compound	symmetry	system	functional	mean outward displacement of first-shell atoms from the defect site [Å]	max. displacement of host atoms [Å]
Nb12InSb3	Pmmm, orthorhombic	neutral indium-on-niobium antisite defect (InNb) (site 5 of 5), calculated in a cell of 32 atoms	DFT (r2SCAN)	0.043	0.124
VNiGa	P63/mmc, hexagonal	neutral vacancy on the gallium sublattice (v_Ga), calculated in a cell of 36 atoms	DFT (r2SCAN)	-0.219	1.236